r2SCAN gives an O atom (neighbours Ga at 1.84 Å (which has 4 O), Ga at 1.85 Å (4 O), Zn at 2.05 Å (5 O); 3.44 Å from the defect) at an O vacancy (charge 0; the missing O was bonded to 2 In and 1 Ga; nearest metals In at 1.5 Å, In at 2.0 Å, Ga at 2.9 Å, Ga at 3.2 Å and In at 3.2 Å) in InGaZnO4 (amorphous, low density, 5.53 g/cm³) (remark: not checked against measurements; a learned potential made the glass; with the core hole its sign may differ) an initial-state O 1s binding-energy shift (relative to its element's mean in the defect-free film) of -0.17 eV and an initial-state O 1s binding-energy shift (relative to the same atom without the defect) of 0.33 eV.